Computed values

Compound	Symmetry	Method	Result
orthorhombic strontium magnesium phosphide (Sr2MgP2)	Cmc21	r2SCAN+rVV10	elastic constant (C44) 29.6 GPa; elastic constant (C55) 40.4 GPa; elastic constant (C66) 36.6 GPa
orthorhombic magnesium vanadium boride (MgVB4)	Immm	r²SCAN	resistivity times mean free path along worst axis 47.7 ×10⁻¹⁶ Ω m²
hexagonal Mg-Pd-Cu-In compound Mg3Pd2CuIn3	P-62m	r²SCAN	nearest neighbours (Cu–In) 2.70 Å; nearest neighbours (Pd–In) 2.79 Å; nearest neighbours (Mg–Pd) 2.87 Å
trigonal Na3Sr(BO3)2	P-3m1	r²SCAN	field gradient Vzz (Sr) -11.0 ×10²¹ V/m²; field gradient's asymmetry (Sr) 0.00; quadrupole coupling size (Sr) 81.4 MHz; highest NQR line (Sr) 13.6 MHz; field gradient Vzz (B) 2.73 ×10²¹ V/m²; field gradient's asymmetry (B) 0.00